Calculated properties

NiSe₂ (nickel selenide), two-dimensional structure; GGA-PBEsol; electron affinity (EA): 4.83 eV
CaTl₂Br₄ (calcium thallium bromide) (space group No. 12), (100) slab, 6.1 Å slab; r²SCAN; electron affinity (EA): 2.70 eV
MgHgS2 (space group Cm), (010) surface, 10.3 Å film; GGA-PBEsol; electron affinity (EA): 4.36 eV
Mg₂Pb₂SnS₅ (magnesium lead tin sulfide) (space group No. 166), (112̄0) slab, 7.9 Å slab; GGA-PBEsol; electron affinity (EA): 3.39 eV
CdNaPS₄(100) surface (space group No. 82), 12.8 Å slab; r²SCAN; electron affinity (EA): 3.33 eV
Gd₂OS₂(010) surface (space group No. 14), 10.4 Å slab; HSE; electron affinity (EA): 3.22 eV
Cd2SSe (space group Pmmn), (100) surface, 3.9 Å film; r²SCAN; electron affinity (EA): 4.17 eV
NaO (sodium oxide) (space group No. 71), (010) slab, 4.8 Å slab; GGA-PBEsol; electron affinity (EA): 1.86 eV
Rb₂PBr₅(100) surface (space group No. 107), 7.7 Å slab; HSE; electron affinity (EA): 2.78 eV
Ac2S2Te (space group P-3m1), (11-20) surface, 7.3 Å film; GGA-PBEsol; electron affinity (EA): 2.56 eV
PtBaTeO₆(112̄0) surface (space group No. 149), 10.5 Å slab; optPBE-vdW (remark: doubtful: the cells may differ in a second way, such as a distortion that only some of them made, so their differences needn't come from the stated change); electron affinity (EA): 4.86 eV
BaPdO₃ (barium palladium oxide) (space group No. 12), (010) slab, 8.4 Å slab; r2SCAN+D3(BJ); electron affinity (EA): 4.04 eV
BaCu₂HfSe₄ (barium copper hafnium selenide) (space group No. 23), (001) slab, 4.2 Å slab; HSE; electron affinity (EA): 2.79 eV
GdVO₄ (gadolinium vanadium oxide), film, in (100) orientation,, ≈7 Å thick, O → S substitution at the outermost O sites; HISS; electron affinity (EA): 4.34 eV
Hg₂ZnO₃ (mercury zinc oxide) (space group No. 36), (100) slab, 15.8 Å slab; r2SCAN+D3(BJ); electron affinity (EA): 5.13 eV
MnPdTe4 (space group C2/m), (010) surface, 4.0 Å film; r²SCAN (remark: doubtful); electron affinity (EA): 4.30 eV